First-principles data

1. α-cristobalite SiO2(101) with 4.9 single silanols per nm², reaction O-SiH2(NHtBu)* + iPrOH → O-SiH2(OiPr)* + tBuNH2 (co-reactant's ligand exchange; following O-H* + SiH2(NHtBu)2 → O-SiH2(NHtBu)* + tBuNH2; the grafted Si is bonded to one O of the surface), 1.63 nm² cell: r²SCAN+rVV10 highest occupied level of the slab (after the step, with any gaseous product gone, relative to vacuum) -7.45 eV, lowest unoccupied level of the slab (after the step, with any gaseous product gone, relative to vacuum) -0.99 eV, change in the cell's outward dipole (after the step, with any gaseous product gone, from the surface before the step) 0.17 e Å
2. β-Si3N4(0001) with a mixed termination of 6.0 NH and 6.0 F per nm², etch step (*N)2(*NH)SiF + HF(g) + H2O(g) → (*N)(*NH)SiF2 + *NH + H2O(g) (HF breaking the Si-N back bond (to *N), with H2O as the proton's relay), 1.50 nm² surface cell: r²SCAN+rVV10 (remark: one edge is a state of the slab's back) highest occupied level of the slab (before the step, relative to vacuum) -6.26 eV, lowest unoccupied level of the slab (before the step, relative to vacuum) -1.67 eV, highest occupied level of the slab (after the step, with any gaseous product gone, relative to vacuum) -6.26 eV, lowest unoccupied level of the slab (after the step, with any gaseous product gone, relative to vacuum) -1.64 eV